Within DFT-r2SCAN, the recoil ejection of Cl from the surface of Si₀.₅Ge₀.₅(100)-(2×1):H, one H per dimer atom, with an Cl areal density of 3.3 nm⁻² replacing H (1.22 nm² slab at 0 K, outermost Cl launched along the outward normal, 1 bond to substrate Si) (remark: Bader's method divides the host's own bonds unreliably) is found to have a mean Bader charge of the Si bonded to it (before the kick) of 0.95 e.
Within r²SCAN+rVV10 with PBEsol's Born charges and ε∞, rocksalt SrO with 2 Sr replaced by Be in a supercell of 16 formula units (single quasirandom supercell, lattice fixed at its zero-stress parameters, P1̄ phase, a ≤ b ≤ c in pseudocubic notation, single-domain state at 0 K) (remark: this method missed its lab check) is found to have a lowest principal static permittivity of 13.4, a middle principal static permittivity of 13.9 and a highest principal static permittivity of 14.9.
Within r²SCAN+rVV10, SiHCl3 adsorbed on bare AlN(10-10) (coverage 1.08 per nm², intact) (remark: partly dissociated, with a bond stretched by over 18%; at best metastable, as a reacted form is lower in r2SCAN+rVV10) is found to have a net Bader charge on the adsorbate of -0.13 e and a vacuum level shift on adsorption of 0.49 eV.
Al/W co-substituted Pca2₁ HfO₂ (Al on 12.5% of cation sites, W on 6.25% of cation sites) (fully relaxed Hf₂₆Al₄W₂O₆₄ supercell, one special quasi-random structure) was studied in DFT-PBEsol, where its mean static permittivity (at fixed strain) equals 25.8, its static permittivity along the long axis a (at fixed strain) equals 20.1, its static permittivity along b (at fixed strain) equals 29.0 and its static permittivity along the polar axis c (at fixed strain) equals 28.4.
An O atom (bonded to 2 In and 1 Ga; 3.62 Å from the defect) at interstitial H (charge -1; as a hydroxyl; nearest metals Zn at 2.4 Å, In at 2.7 Å, In at 3.1 Å, Ga at 3.1 Å and Ga at 3.2 Å) in amorphous oxide with a metal composition of In:Ga:Zn = 4:1:1 was studied in DFT-r2SCAN (remark: not checked against measurements; a learned potential made the glass; it may ionize in a larger cell; metals trap two of the electrons, and in HSE06 such forms are almost never as stable as charge +1; includes a lasting rearrangement of the glass; without the cell's charged background, about 0.2 eV higher per unit of positive charge; with the core hole its sign may differ), where its initial-state O 1s binding-energy shift (relative to its element's mean in the defect-free film) equals -0.17 eV and its initial-state O 1s binding-energy shift (relative to the same atom without the defect) equals 0.07 eV.
Within LAK ΔSCF on r²SCAN geometries, an O atom (neighbours Ga at 1.86 Å (which has 4 O), Ga at 1.90 Å (5 O), Ga at 1.99 Å (5 O)) in amorphous Ga-Zn mixed oxide with a molar Ga-to-Zn ratio of 5:1 (undefected host, quenched structure no. 5) (remark: not checked against measurements; a learned potential made the glass) is found to have a core-level O 1s binding-energy shift (relative to its element's mean in the defect-free film) of 0.26 eV.
The reaction O-H* + Hf(NEtMe)4 → O-Hf(NEtMe)3* + HNEtMe (first ligand exchange) on chlorine-treated α-Al₂O₃(0001) carrying 5.1 terminal Cl/nm² and 5.1 bridging OH/nm² (surface supercell of 1.37 nm²) was studied in r²SCAN+rVV10 (remark: this method missed its lab check on barriers; other bonds change too), where its activation barrier (from an intermediate) equals 2.01 eV, its transition-state energy (relative to the separated reactants) equals 0.57 eV and its reverse barrier (from an intermediate) equals 2.94 eV.
Within r²SCAN-D4/SMD//B3LYP-D4, aqueous-phase scission of the silicon–oxygen bond in Si(OH)₃-OSi(OSiH₃)₃ (a molecular model for SiO₂) by the OH⁻ ion (explicit solvation by 3 further H2O, 1 mol dm⁻³ etchant, by an associative mechanism) (remark: this method missed its lab check) is found to have a Gibbs energy of the reactant complex relative to the separated reactants (25 °C) of -22.8 kJ/mol, a Gibbs energy of the first transition state relative to the separated reactants (Si-O forms and H transfer, 25 °C) of 29.0 kJ/mol, a Gibbs energy of the intermediate relative to the separated reactants (adduct, 25 °C) of 3.0 kJ/mol, a Gibbs energy of the second transition state relative to the separated reactants (Si-O breaks, 25 °C) of 18.4 kJ/mol and a Gibbs energy of the product complex relative to the separated reactants (25 °C) of -23.3 kJ/mol.
Within PBEsol on r²SCAN geometries, amorphous Hf₂Si₂O₅N₂ with one added Co atom (averaged over the lowest-energy site in each cell) (remark: not checked against measurements; a learned potential made the glass; charge or spin leaves the guest in some cells; this method may prefer other sites) is found to have a transition level above valence band (+3/+2) of 0.14 eV.
Within r²SCAN+rVV10, a surface O atom (bonded to In, and to Ta of the adsorbate; 0.3 Å above the adsorbate-free surface's top heavy atom) beside the adsorbed product of the step O-H* + Ta(NMe2)5 → O-Ta(NMe2)4* + HNMe2 on hydroxylated bixbyite In2O3(111), with 3.4 bridging OH per nm² (coverage 0.56 per nm²) (remark: the product may have lower forms) is found to have a bond length O-In of 2.17 Å and a bond length O-Ta (to the adsorbate) of 1.82 Å.
O-deficient, Er-doped monoclinic ZrO₂ (P21/c), 6.25% of cation sites holding Er and 1.56% of O sites empty for charge neutrality (in-plane lattice fixed to the polar phase's (111) plane at +2% biaxial strain, most stable orientation of this phase, one Zr₃₀Er₂O₆₃ special quasirandom structure) was studied in HSE06 on r²SCAN+rVV10 geometries (remark: not checked against measurements; 4f levels left out), where its highest filled level relative to the polar Pca21 film's (aligned at the anions) equals -0.20 eV and its lowest empty level relative to the polar Pca21 film's (aligned at the anions) equals 0.01 eV.
Within G0W0@ωB97X-D3(BJ)//ωB97X-D3(BJ), gaseous BCl2(Me-amd) (name: dichloro(N,N'-dimethylacetamidinato)borane) (remark: not checked against measurements) is found to have a binding energy of occupied level 17 (counted from the highest, with levels of like energy grouped) of 21.9 eV, a binding energy of occupied level 18 (counted from the highest, with levels of like energy grouped) of 23.9 eV, a binding energy of occupied level 19 (counted from the highest, with levels of like energy grouped) of 24.2 eV, a binding energy of occupied level 20 (counted from the highest, with levels of like energy grouped) of 24.8 eV, a binding energy of occupied level 21 (counted from the highest, with levels of like energy grouped) of 24.8 eV and a binding energy of occupied level 22 (counted from the highest, with levels of like energy grouped) of 27.5 eV.